{"formula": "SnNbMoSe6", "sg": "P3m1, No. 156", "case": "at 2 GPa", "xc": "rev-vdW-DF2", "mean density of states in a window of roughly ±0.2 eV centred on E_F [states/eV per atom]": 0.406}
{"formula": "KScSTe", "sg": "R3m, No. 160", "xc": "LAK", "m_e* [m_0]": 0.74}
{"formula": "Ta", "sg": "Im-3m", "xc": "PBE", "bulk modulus B [GPa]": 196, "measured": "bulk modulus = 200 GPa (300 K)"}
{"formula": "In4AlP5", "sg": "Imm2, No. 44", "case": "at 2 GPa", "xc": "GLLB-SC", "hole effective mass m_h* harmonically averaged over directions [m_0]": 0.245}
{"formula": "InAlBi2", "sg": "P3m1", "xc": "PBE", "volume [Å³ per atom]": 36.4}
{"formula": "wurtzite indium monoarsenide", "xc": "PET-MAD-S 1.6 (machine-learned potential)", "lowest optical phonon frequency at Γ (imaginary shown as negative) [cm-1]": 48.47}
{"formula": "WMoO6", "sg": "P4mm, No. 99", "case": "+0.8% uniaxial strain along [100]", "xc": "PBE", "remark": "without LO-TO splitting", "top zone-centre optical mode [cm-1]": 979}
{"formula": "Ta2Ti2CN", "sg": "Pm, No. 6", "xc": "PBE", "calculated energy gap [eV]": 0.00}
{"formula": "HgSiNAs", "sg": "P3m1", "xc": "PBEsol", "calculated energy gap [eV]": 0.00}
{"formula": "SbTe4", "sg": "P4/mcc", "case": "-0.75% biaxial strain in the (001) plane", "xc": "PBE", "a-axis lattice constant [Å]": 6.425, "lattice parameter c [Å]": 8.108, "calculated density [g/cm³]": 6.274, "mean nearest-neighbour (NN) spacing [Å]": 2.943, "shortest Te nearest-neighbour distance [Å]": 2.869, "longest Te–neighbour distance in the first coordination sphere [Å]": 2.869}
{"formula": "SrZnAsF", "sg": "P4/nmm, No. 129", "case": "on the lattice of SrZnPF", "xc": "PBEsol", "m_e* [m_0]": 0.22}
{"formula": "Si2CGe", "sg": "I-42d, No. 122", "case": "+2% biaxial strain in the (001) plane", "xc": "GFN1-xTB (tight binding)", "calculated direct gap E_g,dir [eV]": 0.708}
{"formula": "Bi2PbTiO6", "sg": "Pmm2", "xc": "SCAN", "ΔH_f [eV per atom]": -1.75}
{"formula": "TaTi2MoCN3", "sg": "P3m1, No. 156", "xc": "PBE", "total magnetic moment per atom [μB per atom]": 0.16}
{"formula": "CoNi3Si8", "sg": "Cmmm, No. 65", "xc": "PBE", "ΔH_f [eV per atom]": -0.40}
{"formula": "Ga2Al2Sb3As", "sg": "R3m, No. 160", "xc": "MACE-MPA-0 (machine-learned potential)", "remark": "without LO-TO splitting", "top zone-centre optical mode [cm-1]": 325}